Q: What does DFT (r2SCAN) give for an O atom (bonded to 1 In and 2 Ga; 2.64 Å from the defect) at an O vacancy holding one H (charge -1; as H on metal; the missing O was bonded to 2 In and 2 Ga; nearest metals Ga at 2.1 Å, In at 2.4 Å, Ga at 2.4 Å, In at 2.8 Å and In at 3.2 Å) in a-InGaZnO4 obtained at a quenching rate of 270 K ps⁻¹ (remark: such values missed their lab check; a learned potential made the glass; it may ionize in a larger cell; metals trap two of the electrons, and in HSE06 such forms are almost never as stable as charge +1; includes a lasting rearrangement of the glass)?
A: The ¹⁷O C_Q is 5.05 MHz and the asymmetry ηQ of the quadrupole coupling tensor is 0.18.